{"compound": "AlZn₂CaSi", "space_group": "I4̄m2, tetragonal", "system": "(100) slab, thickness t = 10.0 Å", "method": "HSE06", "density of states within about 0.2 eV of the Fermi level [states/eV per atom]": 0.272}